* KO4Se (P-1), under uniaxial strain of +2.25% in the [100] direction: r²SCAN (remark: doubtful: it relaxed to a cell whose proportions differ from the given one's by over 8%) electron effective mass m* 1.67 m0
* Li4O4Pt (I4/m): r²SCAN density of states within about 0.2 eV of the Fermi energy 0.811 states/eV per atom